Sb/Al(100), single adatom at a close-packed step was studied in PBEsol (remark: not checked against measurements), where its adsorption energy at the step's foot, from the free atom (negative if bound) equals -3.902 eV.